hexagonal YPt$_{2}$Sn in No. 194, r2SCAN structure by PBEsol + Boltzmann transport with a constant relaxation time (remark: the same calculation in r2SCAN missed its lab check on Hall coefficients for a constant mean free path; so anisotropic that a polycrystal's value can lie far from the mean) → 295 K ordinary Hall coeff. (low field, B along a, − for electrons, + for holes) 1.54 ×10⁻¹⁰ m³/C, ordinary Hall resistivity per unit field ρ$_{H}$/B at 295 K for weak B along c (negative for electron-like conduction) 5.82 ×10⁻¹⁰ m³/C, orientationally averaged weak-field ordinary Hall coefficient at 295 K 2.97 ×10⁻¹⁰ m³/C
A15 Mo$_{3}$Sn, r2SCAN structure by PBEsol + Boltzmann transport with a constant relaxation time (remark: the same calculation in r2SCAN missed its lab check on Hall coefficients for a constant mean free path; the mean Hall coefficient's sign depends on the scattering that is assumed) → ordinary low-field Hall coefficient R$_{H}$ at 295 K (negative for electrons) 0.636 ×10⁻¹⁰ m³/C
orthorhombic YNiGe$_{2}$ in No. 63, r2SCAN structure, axes a < c < b by r2SCAN + Boltzmann transport with a constant relaxation time (remark: this method missed its lab check on Hall coefficients for a constant mean free path; a component's sign depends on the scattering that is assumed) → 295 K ordinary Hall coeff. (low field, B along a, − for electrons, + for holes) 4.89 ×10⁻¹⁰ m³/C, low-field ordinary Hall constant at 295 K for a field applied along the b direction (positive if hole-like) 0.355 ×10⁻¹⁰ m³/C, ordinary Hall resistivity per unit field ρ$_{H}$/B at 295 K for weak B along c (negative for electron-like conduction) 1.10 ×10⁻¹⁰ m³/C, orientationally averaged weak-field ordinary Hall coefficient at 295 K 2.12 ×10⁻¹⁰ m³/C
orthorhombic LaSn in No. 63, r2SCAN structure, axes c < a < b by r2SCAN with spin–orbit coupling + Boltzmann transport with a constant relaxation time (remark: the same calculation in r2SCAN missed its lab check on Hall coefficients for a constant mean free path; so anisotropic that a polycrystal's value can lie far from the mean) → 295 K ordinary Hall coeff. (low field, B along a, − for electrons, + for holes) 1.36 ×10⁻¹⁰ m³/C, low-field ordinary Hall constant at 295 K for a field applied along the b direction (positive if hole-like) 11.7 ×10⁻¹⁰ m³/C, ordinary Hall resistivity per unit field ρ$_{H}$/B at 295 K for weak B along c (negative for electron-like conduction) 5.19 ×10⁻¹⁰ m³/C, orientationally averaged weak-field ordinary Hall coefficient at 295 K 6.09 ×10⁻¹⁰ m³/C
tetragonal BaMg$_{4}$Ge$_{3}$ in No. 123, r2SCAN structure by LAK + Boltzmann transport with a constant relaxation time (remark: the same calculation in r2SCAN missed its lab check on Hall coefficients for a constant mean free path; its Fermi surface is small, so slight doping could change this greatly; the mean Hall coefficient's sign depends on the scattering that is assumed) → 295 K ordinary Hall coeff. (low field, B along a, − for electrons, + for holes) 34.5 ×10⁻¹⁰ m³/C, ordinary Hall resistivity per unit field ρ$_{H}$/B at 295 K for weak B along c (negative for electron-like conduction) -451 ×10⁻¹⁰ m³/C, orientationally averaged weak-field ordinary Hall coefficient at 295 K -127 ×10⁻¹⁰ m³/C
cubic PtIn$_{2}$ in No. 225, r2SCAN structure by LAK + Boltzmann transport with a constant mean free path (remark: the same calculation in r2SCAN missed its lab check) → ordinary low-field Hall coefficient R$_{H}$ at 295 K (negative for electrons) 0.653 ×10⁻¹⁰ m³/C
orthorhombic Hf$_{2}$Al$_{3}$ in No. 43, r2SCAN structure, axes c < a < b by HSE06 + Boltzmann transport with a constant relaxation time (remark: the same calculation in r2SCAN missed its lab check on Hall coefficients for a constant mean free path) → 295 K ordinary Hall coeff. (low field, B along a, − for electrons, + for holes) 3.67 ×10⁻¹⁰ m³/C, low-field ordinary Hall constant at 295 K for a field applied along the b direction (positive if hole-like) 3.12 ×10⁻¹⁰ m³/C, ordinary Hall resistivity per unit field ρ$_{H}$/B at 295 K for weak B along c (negative for electron-like conduction) 4.70 ×10⁻¹⁰ m³/C, orientationally averaged weak-field ordinary Hall coefficient at 295 K 3.83 ×10⁻¹⁰ m³/C
Ni3Sn-type LaAl3 in P63/mmc, r2SCAN structure by r2SCAN with spin–orbit coupling + Boltzmann transport with a constant relaxation time (remark: the same calculation in r2SCAN missed its lab check on Hall coefficients for a constant mean free path; the mean Hall coefficient's sign depends on the scattering that is assumed; so anisotropic that a polycrystal's value can lie far from the mean) → 295 K ordinary Hall coeff. (low field, B along a, − for electrons, + for holes) 4.98 ×10⁻¹⁰ m³/C, ordinary Hall resistivity per unit field ρ$_{H}$/B at 295 K for weak B along c (negative for electron-like conduction) 2.58 ×10⁻¹⁰ m³/C, orientationally averaged weak-field ordinary Hall coefficient at 295 K 4.18 ×10⁻¹⁰ m³/C
orthorhombic SrNi$_{5}$P$_{3}$ in No. 63, r2SCAN structure, axes a < c < b by r2SCAN with spin–orbit coupling + Boltzmann transport with a constant mean free path (remark: the same calculation in r2SCAN missed its lab check; a component's sign depends on the scattering that is assumed) → 295 K ordinary Hall coeff. (low field, B along a, − for electrons, + for holes) -0.030 ×10⁻¹⁰ m³/C, low-field ordinary Hall constant at 295 K for a field applied along the b direction (positive if hole-like) -0.959 ×10⁻¹⁰ m³/C, ordinary Hall resistivity per unit field ρ$_{H}$/B at 295 K for weak B along c (negative for electron-like conduction) 2.52 ×10⁻¹⁰ m³/C, orientationally averaged weak-field ordinary Hall coefficient at 295 K 0.512 ×10⁻¹⁰ m³/C
B2 RuAl in Pm-3m, r2SCAN structure by HSE06 + Boltzmann transport with a constant mean free path (remark: the same calculation in r2SCAN missed its lab check) → ordinary low-field Hall coefficient R$_{H}$ at 295 K (negative for electrons) 1.58 ×10⁻¹⁰ m³/C
hexagonal Zr$_{5}$Al$_{4}$ in No. 193, r2SCAN structure by r2SCAN + Boltzmann transport with a constant relaxation time (remark: this method missed its lab check on Hall coefficients for a constant mean free path; so anisotropic that a polycrystal's value can lie far from the mean) → 295 K ordinary Hall coeff. (low field, B along a, − for electrons, + for holes) -1.65 ×10⁻¹⁰ m³/C, ordinary Hall resistivity per unit field ρ$_{H}$/B at 295 K for weak B along c (negative for electron-like conduction) 13.9 ×10⁻¹⁰ m³/C, orientationally averaged weak-field ordinary Hall coefficient at 295 K 3.52 ×10⁻¹⁰ m³/C
NiAs-type NbS in P63/mmc, r2SCAN structure by r2SCAN + Boltzmann transport with a constant relaxation time (remark: this method missed its lab check on Hall coefficients for a constant mean free path; the lattice has imaginary phonons at 295 K in one or more functionals) → 295 K ordinary Hall coeff. (low field, B along a, − for electrons, + for holes) -2.68 ×10⁻¹⁰ m³/C, ordinary Hall resistivity per unit field ρ$_{H}$/B at 295 K for weak B along c (negative for electron-like conduction) -1.31 ×10⁻¹⁰ m³/C, orientationally averaged weak-field ordinary Hall coefficient at 295 K -2.23 ×10⁻¹⁰ m³/C
orthorhombic LuPtSi in No. 62, r2SCAN structure, axes b < a < c by LAK + Boltzmann transport with a constant mean free path (remark: the same calculation in r2SCAN missed its lab check; so anisotropic that a polycrystal's value can lie far from the mean) → 295 K ordinary Hall coeff. (low field, B along a, − for electrons, + for holes) 4.21 ×10⁻¹⁰ m³/C, low-field ordinary Hall constant at 295 K for a field applied along the b direction (positive if hole-like) 0.796 ×10⁻¹⁰ m³/C, ordinary Hall resistivity per unit field ρ$_{H}$/B at 295 K for weak B along c (negative for electron-like conduction) 3.15 ×10⁻¹⁰ m³/C, orientationally averaged weak-field ordinary Hall coefficient at 295 K 2.72 ×10⁻¹⁰ m³/C
monoclinic MoTe$_{2}$, r2SCAN structure, axes b < a < c by LAK + Boltzmann transport with a constant mean free path (remark: the same calculation in r2SCAN missed its lab check; without dispersion, so weakly bound layers or chains may lie too far apart; its Fermi surface is small, so slight doping could change this greatly; so anisotropic that a polycrystal's value can lie far from the mean) → orientationally averaged weak-field ordinary Hall coefficient at 295 K -70.2 ×10⁻¹⁰ m³/C
B31 RhGe, r2SCAN structure, axes b < a < c by r2SCAN + Boltzmann transport with a constant mean free path (remark: this method missed its lab check; a component's sign depends on the scattering that is assumed; so anisotropic that a polycrystal's value can lie far from the mean) → 295 K ordinary Hall coeff. (low field, B along a, − for electrons, + for holes) 4.19 ×10⁻¹⁰ m³/C, low-field ordinary Hall constant at 295 K for a field applied along the b direction (positive if hole-like) -1.74 ×10⁻¹⁰ m³/C, ordinary Hall resistivity per unit field ρ$_{H}$/B at 295 K for weak B along c (negative for electron-like conduction) 4.68 ×10⁻¹⁰ m³/C, orientationally averaged weak-field ordinary Hall coefficient at 295 K 2.38 ×10⁻¹⁰ m³/C
L12 TiPd$_{3}$, r2SCAN structure by r2SCAN with spin–orbit coupling + Boltzmann transport with a constant mean free path (remark: the same calculation in r2SCAN missed its lab check; the mean Hall coefficient's sign depends on the scattering that is assumed) → ordinary low-field Hall coefficient R$_{H}$ at 295 K (negative for electrons) -10.4 ×10⁻¹⁰ m³/C
Sc2RuSi2 in C2/m, r2SCAN structure, axes b < c < a by LAK + Boltzmann transport with a constant relaxation time (remark: the same calculation in r2SCAN missed its lab check on Hall coefficients for a constant mean free path; a component's sign depends on the scattering that is assumed; so anisotropic that a polycrystal's value can lie far from the mean) → orientationally averaged weak-field ordinary Hall coefficient at 295 K 7.74 ×10⁻¹⁰ m³/C
cubic La$_{4}$Rh$_{3}$ in No. 220, r2SCAN structure by r2SCAN with spin–orbit coupling + Boltzmann transport with a constant mean free path (remark: the same calculation in r2SCAN missed its lab check) → ordinary low-field Hall coefficient R$_{H}$ at 295 K (negative for electrons) -0.996 ×10⁻¹⁰ m³/C
Ca3Ni4Ga4 in I-43m, r2SCAN structure by r2SCAN with spin–orbit coupling + Boltzmann transport with a constant mean free path (remark: the same calculation in r2SCAN missed its lab check) → ordinary low-field Hall coefficient R$_{H}$ at 295 K (negative for electrons) -3.33 ×10⁻¹⁰ m³/C
orthorhombic Ti$_{3}$Rh$_{5}$ in No. 55, r2SCAN structure, axes c < a < b by HSE06 + Boltzmann transport with a constant mean free path (remark: the same calculation in r2SCAN missed its lab check) → 295 K ordinary Hall coeff. (low field, B along a, − for electrons, + for holes) 4.38 ×10⁻¹⁰ m³/C, low-field ordinary Hall constant at 295 K for a field applied along the b direction (positive if hole-like) 3.08 ×10⁻¹⁰ m³/C, ordinary Hall resistivity per unit field ρ$_{H}$/B at 295 K for weak B along c (negative for electron-like conduction) 6.06 ×10⁻¹⁰ m³/C, orientationally averaged weak-field ordinary Hall coefficient at 295 K 4.50 ×10⁻¹⁰ m³/C
orthorhombic Lu$_{3}$Cu$_{4}$Si$_{4}$ in No. 71, r2SCAN structure, axes a < b < c by PBEsol + Boltzmann transport with a constant mean free path (remark: the same calculation in r2SCAN missed its lab check; a component's sign depends on the scattering that is assumed; so anisotropic that a polycrystal's value can lie far from the mean) → 295 K ordinary Hall coeff. (low field, B along a, − for electrons, + for holes) 9.10 ×10⁻¹⁰ m³/C, low-field ordinary Hall constant at 295 K for a field applied along the b direction (positive if hole-like) 3.15 ×10⁻¹⁰ m³/C, ordinary Hall resistivity per unit field ρ$_{H}$/B at 295 K for weak B along c (negative for electron-like conduction) 12.5 ×10⁻¹⁰ m³/C, orientationally averaged weak-field ordinary Hall coefficient at 295 K 8.24 ×10⁻¹⁰ m³/C
hexagonal NbGe$_{2}$ in No. 180, r2SCAN structure by r2SCAN with spin–orbit coupling + Boltzmann transport with a constant relaxation time (remark: the same calculation in r2SCAN missed its lab check on Hall coefficients for a constant mean free path) → 295 K ordinary Hall coeff. (low field, B along a, − for electrons, + for holes) 1.69 ×10⁻¹⁰ m³/C, ordinary Hall resistivity per unit field ρ$_{H}$/B at 295 K for weak B along c (negative for electron-like conduction) 0.598 ×10⁻¹⁰ m³/C, orientationally averaged weak-field ordinary Hall coefficient at 295 K 1.32 ×10⁻¹⁰ m³/C
rhombohedral Li$_{2}$Si in No. 166, r2SCAN structure by LAK + Boltzmann transport with a constant relaxation time (remark: the same calculation in r2SCAN missed its lab check on Hall coefficients for a constant mean free path; so anisotropic that a polycrystal's value can lie far from the mean) → 295 K ordinary Hall coeff. (low field, B along a, − for electrons, + for holes) -3.26 ×10⁻¹⁰ m³/C, ordinary Hall resistivity per unit field ρ$_{H}$/B at 295 K for weak B along c (negative for electron-like conduction) -0.662 ×10⁻¹⁰ m³/C, orientationally averaged weak-field ordinary Hall coefficient at 295 K -2.40 ×10⁻¹⁰ m³/C
TaBe12 in I4/mmm, r2SCAN structure by r2SCAN with spin–orbit coupling + Boltzmann transport with a constant relaxation time (remark: the same calculation in r2SCAN missed its lab check on Hall coefficients for a constant mean free path) → 295 K ordinary Hall coeff. (low field, B along a, − for electrons, + for holes) 3.44 ×10⁻¹⁰ m³/C, ordinary Hall resistivity per unit field ρ$_{H}$/B at 295 K for weak B along c (negative for electron-like conduction) 7.51 ×10⁻¹⁰ m³/C, orientationally averaged weak-field ordinary Hall coefficient at 295 K 4.79 ×10⁻¹⁰ m³/C
hexagonal LaPt$_{5}$ in No. 191, r2SCAN structure by r2SCAN + Boltzmann transport with a constant mean free path (remark: this method missed its lab check; the bands' parts of the mean Hall coefficient nearly cancel, so unequal scattering could change even its sign; so anisotropic that a polycrystal's value can lie far from the mean) → 295 K ordinary Hall coeff. (low field, B along a, − for electrons, + for holes) 0.013 ×10⁻¹⁰ m³/C, ordinary Hall resistivity per unit field ρ$_{H}$/B at 295 K for weak B along c (negative for electron-like conduction) 2.90 ×10⁻¹⁰ m³/C, orientationally averaged weak-field ordinary Hall coefficient at 295 K 0.975 ×10⁻¹⁰ m³/C
tetragonal TiIr in No. 123, r2SCAN structure by r2SCAN + Boltzmann transport with a constant relaxation time (remark: this method missed its lab check on Hall coefficients for a constant mean free path; the lattice has imaginary phonons at 295 K in one or more functionals; the mean Hall coefficient's sign depends on the scattering that is assumed) → 295 K ordinary Hall coeff. (low field, B along a, − for electrons, + for holes) 0.759 ×10⁻¹⁰ m³/C, ordinary Hall resistivity per unit field ρ$_{H}$/B at 295 K for weak B along c (negative for electron-like conduction) 0.789 ×10⁻¹⁰ m³/C, orientationally averaged weak-field ordinary Hall coefficient at 295 K 0.769 ×10⁻¹⁰ m³/C
NaZnSb in P4/nmm, r2SCAN structure by PBEsol + Boltzmann transport with a constant relaxation time (remark: the same calculation in r2SCAN missed its lab check on Hall coefficients for a constant mean free path; it has a gap, or nearly one, in some functional, so may be no metal; so anisotropic that a polycrystal's value can lie far from the mean) → 295 K ordinary Hall coeff. (low field, B along a, − for electrons, + for holes) 76.6 ×10⁻¹⁰ m³/C, ordinary Hall resistivity per unit field ρ$_{H}$/B at 295 K for weak B along c (negative for electron-like conduction) -41.8 ×10⁻¹⁰ m³/C, orientationally averaged weak-field ordinary Hall coefficient at 295 K 37.1 ×10⁻¹⁰ m³/C
BaCd2 in Imma, r2SCAN structure, axes a < b < c by PBEsol + Boltzmann transport with a constant relaxation time (remark: the same calculation in r2SCAN missed its lab check on Hall coefficients for a constant mean free path; the mean Hall coefficient's sign depends on the scattering that is assumed) → 295 K ordinary Hall coeff. (low field, B along a, − for electrons, + for holes) -0.779 ×10⁻¹⁰ m³/C, low-field ordinary Hall constant at 295 K for a field applied along the b direction (positive if hole-like) 13.3 ×10⁻¹⁰ m³/C, ordinary Hall resistivity per unit field ρ$_{H}$/B at 295 K for weak B along c (negative for electron-like conduction) 2.57 ×10⁻¹⁰ m³/C, orientationally averaged weak-field ordinary Hall coefficient at 295 K 5.04 ×10⁻¹⁰ m³/C
orthorhombic Sr$_{2}$Pd$_{2}$Al in No. 43, r2SCAN structure, axes c < a < b by PBEsol + Boltzmann transport with a constant relaxation time (remark: the same calculation in r2SCAN missed its lab check on Hall coefficients for a constant mean free path; the mean Hall coefficient's sign depends on the scattering that is assumed) → 295 K ordinary Hall coeff. (low field, B along a, − for electrons, + for holes) -6.76 ×10⁻¹⁰ m³/C, low-field ordinary Hall constant at 295 K for a field applied along the b direction (positive if hole-like) -2.51 ×10⁻¹⁰ m³/C, ordinary Hall resistivity per unit field ρ$_{H}$/B at 295 K for weak B along c (negative for electron-like conduction) -12.2 ×10⁻¹⁰ m³/C, orientationally averaged weak-field ordinary Hall coefficient at 295 K -7.15 ×10⁻¹⁰ m³/C
monoclinic MoAl$_{4}$ in No. 8, r2SCAN structure, axes c < a < b by PBEsol + Boltzmann transport with a constant relaxation time (remark: the same calculation in r2SCAN missed its lab check on Hall coefficients for a constant mean free path; the mean Hall coefficient's sign depends on the scattering that is assumed; so anisotropic that a polycrystal's value can lie far from the mean) → orientationally averaged weak-field ordinary Hall coefficient at 295 K -3.25 ×10⁻¹⁰ m³/C
orthorhombic SrAu$_{3}$In$_{3}$ in No. 59, r2SCAN structure, axes a < b < c by r2SCAN with spin–orbit coupling + Boltzmann transport with a constant mean free path (remark: the same calculation in r2SCAN missed its lab check; a component's sign depends on the scattering that is assumed) → 295 K ordinary Hall coeff. (low field, B along a, − for electrons, + for holes) 1.24 ×10⁻¹⁰ m³/C, low-field ordinary Hall constant at 295 K for a field applied along the b direction (positive if hole-like) 1.97 ×10⁻¹⁰ m³/C, ordinary Hall resistivity per unit field ρ$_{H}$/B at 295 K for weak B along c (negative for electron-like conduction) 1.69 ×10⁻¹⁰ m³/C, orientationally averaged weak-field ordinary Hall coefficient at 295 K 1.63 ×10⁻¹⁰ m³/C
rhombohedral NiTe in No. 166, r2SCAN structure by r2SCAN + Boltzmann transport with a constant relaxation time (remark: this method missed its lab check on Hall coefficients for a constant mean free path; without dispersion, so weakly bound layers or chains may lie too far apart) → 295 K ordinary Hall coeff. (low field, B along a, − for electrons, + for holes) 1.44 ×10⁻¹⁰ m³/C, ordinary Hall resistivity per unit field ρ$_{H}$/B at 295 K for weak B along c (negative for electron-like conduction) 2.92 ×10⁻¹⁰ m³/C, orientationally averaged weak-field ordinary Hall coefficient at 295 K 1.93 ×10⁻¹⁰ m³/C